DFT results

PBEsol gives tetragonal Y5NiSe4 (space group I4/m, tetragonal) an elastic constant C33 of 182.9 GPa, an elastic constant C44 of 29.88 GPa, a Poisson's ratio (Hill average) of 0.274, a longitudinal speed of sound in a polycrystal of 4.789 km/s, a transverse speed of sound in a polycrystal of 2.672 km/s and an elastic Debye temperature of 312.4 K.